Simulation summary

Q: What does BEEF-vdW give for SrAuGe2 in Cmcm?
A: The density of states within about 0.2 eV of the Fermi level is 0.389 states/eV per atom.

Q: What does r²SCAN give for hexagonal nickel nitride (Ni3N) in No. 182 (+1% biaxial strain in the (10-10) plane)?
A: The lattice constant c is 4.284 Å, the density is 8.145 g/cm³, the mean distance to the nearest neighbour is 1.865 Å, the shortest distance from Ni to its first shell of neighbours is 1.865 Å, the longest distance from Ni to its first shell of neighbours is 1.875 Å and the strain normal to the (10-10) plane is -1.058 %.
Experimentally, unstrained Ni3N (hexagonal, P6322) has a = 4.616, c = 4.298 Å and a density of 7.66 g/cm³.